First-principles data

| Crystal | Case | Functional | Remark | Energy of the saddle point relative to the starting site, without zero-point energy [eV] |
|---|---|---|---|---|
| inward hopping of O at the Ir (111) facet | the most weakly bound atom of an adsorbed layer of 15.5 O atoms/nm² (9 per cell), with the others left on the surface, from its most stable site up to 2.15 Å deep to that 2.15 to 4.3 Å deep | RPBE on rescaled rev-vdW-DF2 geometries | not checked against measurements; metastable, as a structure with a displaced host atom lies lower; a lower route may have been missed; the saddle leads to a state with a displaced host atom; not the effective barrier, as the route passes a lower minimum that would trap the atom | 2.87 |